orthorhombic Au5Ag7 [Pmm2] was studied in PBEsol, where its DOS within ~0.4 eV of EF equals 0.272 states/eV per atom.
A Pt dopant on an Ir site (PtIr) (11-fold site) in rhombohedral Mg2Ta2Ir3 [R-3m] (substituted fraction x = 1/12) was studied in r2SCAN-L, where its DOS within ~0.4 eV of EF equals 0.378 states/eV per atom.
Within PBEsol, a neutral Sc-on-Bi antisite defect (ScBi) in tetragonal Sc2Ti2BiSb [I4mm] (supercell of 30 atoms) is found to have a DOS within ~0.4 eV of EF of 1.129 states/eV per atom.
Within GAM, tetragonal MnFe3Se4 [P-42m] is found to have a DOS within ~0.4 eV of EF of 0.819 states/eV per atom, a spin polarization P close to the Fermi level of 24.96 % and a largest atomic spin magnetic moment of 3.076 μ_B.
Within r²SCAN, an Y dopant on a Ba site (YBa) (site 1 of 2) in 6H-barium ruthenate (substituted fraction x = 1/6) is found to have a DOS within ~0.4 eV of EF of 0.606 states/eV per atom.
Within HSEsol, a Sc dopant on a Ge site (ScGe) in hexagonal Ti5Ge3 [P6_3/mcm] (substituted fraction x = 1/12) is found to have a DOS within ~0.4 eV of EF of 0.484 states/eV per atom.
Within HSE06, a neutral missing W atom (Va_W) in rhombohedral V11W2 [R-3m] (supercell of 52 atoms) is found to have a DOS within ~0.4 eV of EF of 0.675 states/eV per atom.
triclinic Sn3Ge3Si2C4 [P1] was studied in PBEsol, where its DOS within ~0.4 eV of EF equals 0.156 states/eV per atom and its mixing enthalpy with respect to Cm Ge3SiC2 and Cm Sn3SiC2 equals 19.51 meV per atom.
A Bi dopant on a Nb site (BiNb) (site 2 of 2) in trigonal Nb2W2S5Te3 [P3m1] (substituted fraction x = 1/6) was studied in LDA, where its DOS within ~0.4 eV of EF equals 0.486 states/eV per atom.
Within AM05, an In dopant on a Ge site (InGe) in tetragonal YGeS [I4/mmm] (substituted fraction x = 1/10) is found to have a DOS within ~0.4 eV of EF of 0.370 states/eV per atom.
Within r²SCAN, monoclinic Co2Pt3Ni4 [C2/m] is found to have a DOS within ~0.4 eV of EF of 0.882 states/eV per atom, a spin polarization P close to the Fermi level of -67.00 % and a largest atomic spin magnetic moment of 2.068 μ_B.
A Li dopant on an Ag site (LiAg) in tetragonal Y2AgSn [P4/mmm] (substituted fraction x = 1/8) was studied in r2SCAN+rVV10, where its DOS within ~0.4 eV of EF equals 0.702 states/eV per atom.
Within r²SCAN, Hf2Ir [I4/mcm] is found to have a DOS within ~0.4 eV of EF of 0.831 states/eV per atom.
A neutral missing Ti atom (VTi) (site 5 of 5) in monoclinic ZrTi7C4 [Pm] (supercell of 36 atoms) was studied in SOGGA, where its DOS within ~0.4 eV of EF equals 0.664 states/eV per atom.
A Sn dopant on an Al site (SnAl) in tetragonal Cu2ZnAlSe4 [I-42m] (substituted fraction x = 1/4) was studied in PBEsol, where its DOS within ~0.4 eV of EF equals 0.433 states/eV per atom.
An As dopant on a Si site (AsSi) (next to 6 Pt and 3 Ti) in monoclinic Ti3Pt4Si4 [C2/m] (substituted fraction x = 1/12) was studied in PBEsol, where its DOS within ~0.4 eV of EF equals 0.572 states/eV per atom.
A Hg dopant on an Au site (HgAu) in tetragonal Ba2Pd4AuGe3 [P-4m2] (substituted fraction x = 1/4) was studied in r2SCAN+SOC, where its DOS within ~0.4 eV of EF equals 0.496 states/eV per atom.
A neutral missing Fe atom (VFe) in cubic LuFe4Cu3O12 [Im-3] (supercell of 40 atoms) was studied in r²SCAN, where its DOS within ~0.4 eV of EF equals 0.234 states/eV per atom, its spin polarization P close to the Fermi level equals -19.30 %, its total magnetic moment per cell equals 21.1 μ_B and its largest atomic spin magnetic moment equals 3.735 μ_B.
ZrTiSe3Te [Pm] was studied in LDA, where its DOS within ~0.4 eV of EF equals 0.375 states/eV per atom.
Within optPBE-vdW, Co substituting for Ni (next to 3 Ge) in La2Ni2GeSi [P-6m2] (1 in 8) is found to have a DOS within ~0.4 eV of EF of 0.962 states/eV per atom.
A neutral missing N atom (VN) in tetragonal Ca2InBiN [P4/mmm] (supercell of 30 atoms) was studied in LDA, where its DOS within ~0.4 eV of EF equals 0.189 states/eV per atom.
Within PBEsol, a neutral missing Ti atom (Va_Ti) in orthorhombic Ti2VSi6 [C222] (supercell of 36 atoms) is found to have a DOS within ~0.4 eV of EF of 0.405 states/eV per atom.
Within optB88-vdW, In3GaP2Sb2 [Pm] is found to have a DOS within ~0.4 eV of EF of 0.120 states/eV per atom.
Within r²SCAN, a Mg dopant on a Cu site (MgCu) (next to 3 Ag and 9 Cu) in trigonal Co2AgCu [P3m1] (x_Mg = 16.7%) is found to have a DOS within ~0.4 eV of EF of 0.646 states/eV per atom, a spin polarization P close to the Fermi level of -58.39 %, a total magnetic moment per cell of 21.98 μ_B and a largest atomic spin magnetic moment of 2.041 μ_B.
rhombohedral Ti4WC4N [R-3m] was studied in PBEsol, where its DOS within ~0.4 eV of EF equals 0.316 states/eV per atom.
Within LDA, a neutral Si-on-Se antisite defect (SiSe) (site 2 of 2) in tetragonal Y4SiSe3 [I4/mmm] (supercell of 32 atoms) is found to have a DOS within ~0.4 eV of EF of 0.299 states/eV per atom.
A neutral Mg vacancy (next to 3 Hf, 3 Mg and 8 Pt) in Mg2HfPt3 [P-3m1] (36-atom cell) was studied in LDA, where its DOS within ~0.4 eV of EF equals 0.470 states/eV per atom.
A Ge dopant on an As site (GeAs) (next to 1 As and 3 Re) in cubic Re3As7 [Im-3m] (substituted fraction x = 1/28) was studied in LDA, where its DOS within ~0.4 eV of EF equals 0.428 states/eV per atom.
Pt substituting for Cu in Sc4AgCu2Zn [R-3m] (1 in 8) was studied in BEEF-vdW, where its DOS within ~0.4 eV of EF equals 0.925 states/eV per atom.
cubic U4Re7Si6 [Im-3m] was studied in HSE06, where its DOS within ~0.4 eV of EF equals 0.494 states/eV per atom.
Within HISS, a neutral Te-on-Se antisite defect (TeSe) (site 2 of 4) in trigonal HfZrSe2Te2 [P3m1] (supercell of 48 atoms) is found to have a DOS within ~0.4 eV of EF of 0.109 states/eV per atom.
A neutral native Sr interstitial (Sr_i) in monoclinic Sr2Ga2Ge [C2/m] (supercell of 30 atoms) was studied in r²SCAN, where its DOS within ~0.4 eV of EF equals 0.330 states/eV per atom.